crystal	space group	theory	remark	NbRu₂Ga–NbRu₂In mixing energy (Fm3̄m endmembers as reference) [meV/atom]
Nb₃Ru₆InGa₂	Immm	LDA	doubtful: it includes the strain energy of another functional's geometry	8.486